Simulation summary

ordered In0.75Ga0.25P in R3m | PBEsol+D3(BJ) | hole mass (harmonic mean over directions): 0.158 m_e
TiHfSe2Te2 in P3m1 | r²SCAN+rVV10 | volume: 26.6 Å³ per atom
InGa4As3Sb2 in Cm | SevenNet-0 (machine-learned potential) | volume: 27.3 Å³ per atom
CdPtS2 in P4/mmm | r²SCAN | volume: 17.9 Å³ per atom